Simulation summary

r²SCAN run on Sr2MgH6 in P-3m1 finished: bulk elastic modulus = 47 GPa
PBEsol run on ordered HgSe0.75S0.25 in P-43m finished: bulk elastic modulus = 54 GPa